Simulation summary

Calculations on GaZn2Zr (P4/mmm) with PBEsol yield a 300 K lattice-scattering resistivity in the basal plane of 12.10 μΩ-cm, a 300 K lattice-scattering resistivity along c of 15.42 μΩ-cm, an electron-phonon coupling constant λ of 0.246 and a mean free path of electrons at 300 K of 12.99 nm.
Calculations on Al3InSb2As2 (Cm) ((010) plane strained biaxially by +1.6%, remaining dimensions unchanged) with r2SCAN yield a mean nearest-neighbour (NN) spacing of 2.584 angstrom, a minimum first-shell distance around Sb of 2.629 angstrom and a maximum first-shell bond length around antimony of 2.776 angstrom.
Calculations on HgLiCsS2 (I-4m2) with PBEsol yield an elastic stiffness c13 of 16.41 GPa, an elastic stiffness c33 of 41.46 GPa, an elastic stiffness c44 of 13.73 GPa, a Poisson's ratio (Voigt–Reuss–Hill average) of 0.255, a polycrystalline longitudinal sound velocity of 3.046 km s⁻¹ and a polycrystalline transverse sound velocity of 1.747 km s⁻¹.
Calculations on Hg2Zn2SSeTe2 (Cmm2) with PET-OMAD-S (machine-learned potential) yield an atomic volume of 27 A^3/atom.
With HSE06, we obtain for TiNbGeSi3 (C2) an E_form of -0.5 eV per atom.
Calculations on Rb2SCl4IBr (I4mm) with PBEsol yield an atomic volume of 29 A^3/atom.
With LDA, we obtain for ZrTi2Mg (P4mm) an E_form of 0.0 eV per atom.
With PBEsol+D3(BJ), we obtain for zinc-blende gallium mononitride (shear strain of +3% between the [110] and [001] directions) a computed band-gap energy of 1.7 eV. Experiment gives unstrained GaN (zincblende, F-43m) a band gap of 3.23 eV (direct, modulated photoreflectance).
With PBEsol, we obtain for Al2AgAu (P4/mmm) a frequency of the lowest Γ-point optical mode (negative values denote imaginary frequencies) of 55.04 cm⁻¹.
With HSE06, we obtain for K4Cu4SeS3 (Imm2) (+2.4% biaxial strain in the (010) plane, other dimensions held) a mean nearest-neighbour (NN) spacing of 2.700 angstrom, a minimum first-shell distance around Cu of 2.306 angstrom and a maximum first-shell bond length around copper of 2.501 angstrom.
Calculations on CdCu2SiS2TeSe (P1) with HSE06 yield a computed band-gap energy of 1.7 eV.
With HSE06, we obtain for FeFrF6 (R-3m) (remark: doubtful: two programs disagree under PBEsol) an atomic volume of 19 A^3/atom.
With MS-B86bl, we obtain for GaIn3B2As6 (P3m1) (remark: doubtful: it includes the strain energy of another functional's geometry) an E_form of 0.1 eV per atom.
With PBEsol, we obtain for Zn2Sr2Sb2O (P63/mmc) a frequency of the lowest Γ-point optical mode (negative values denote imaginary frequencies) of 39.79 cm⁻¹.
With PBEsol, we obtain for Al3P2As (I-4m2) (+1% equibiaxial strain in (110)) an atomic volume of 21 A^3/atom.
With HSE06, we obtain for NaK3TiS4 (P-43m) a computed band-gap energy of 2.5 eV.
Calculations on chalcopyrite CuAlSe2 (I-42d) with HSE06 yield a computed band-gap energy of 2.3 eV. When it is measured, the band gap is 2.67 eV (chalcopyrite, 298 K).
With r2SCAN, we obtain for CuIrBa2 (R3m) (under 2 GPa) an a of 4.330 angstrom, a cell parameter along the c axis of 24.01 angstrom, a density ρ of 6.778 g cm⁻³, a mean nearest-neighbour (NN) spacing of 2.854 angstrom, a minimum first-shell distance around Ba of 3.207 angstrom and a maximum first-shell bond length around barium of 3.211 angstrom.
Calculations on Na2GeBr3Cl (Amm2) with PET-OMat-S (machine-learned potential) yield an E_form of -1.3 eV per atom.
Calculations on Sc3MnIn2 (P4/mmm) with PBEsol yield an E_form of -0.3 eV per atom.
Calculations on Cr4MnCdSe8 (F-43m) (lattice parameters set to MgMnCr4Se8 values) with PBEsol yield a total magnetic moment per atom of 1.2 μB per atom.
Calculations on CdMgS2 (P3m1) (-1% axial strain in the [1-100] direction) with CHGNet 0.3.0+D3(BJ) (machine-learned potential) (remark: without LO-TO splitting) yield a highest optical phonon frequency at Γ of 277 cm⁻¹.
Calculations on Ga2AlP3 (C222) (on the lattice of Ga2AlAs3) with DD-RSH-CAM yield a computed band-gap energy of 2.1 eV.
With SevenNet-0 (machine-learned potential), we obtain for SnRb4P2 (R-3m) a frequency of the lowest Γ-point optical mode (negative values denote imaginary frequencies) of -60.68 cm⁻¹.